Simulation summary

Calculations on a Nb atom occupying a Zr lattice site (Nb_Zr) in Zr₄AuAs (No. 124) (1 out of 16) with DFT-PBEsol yield a D(E) averaged from about 0.4 eV below to about 0.4 eV above EF of 0.773 states/eV per atom.

With DFT (LDA), we obtain for Ti₃GeN₂ (No. 194) a D(E) averaged from about 0.4 eV below to about 0.4 eV above EF of 0.461 states/eV per atom.

With DFT-PBEsol, we obtain for a Ge atom occupying a Ga lattice site (Ge_Ga) (8-fold site) in Zr₅Ga₄ (No. 193) (1 out of 16) a D(E) averaged from about 0.4 eV below to about 0.4 eV above EF of 0.875 states/eV per atom.

With DFT-PBEsol, we obtain for Pt₇Pd (No. 225) a D(E) averaged from about 0.4 eV below to about 0.4 eV above EF of 1.524 states/eV per atom.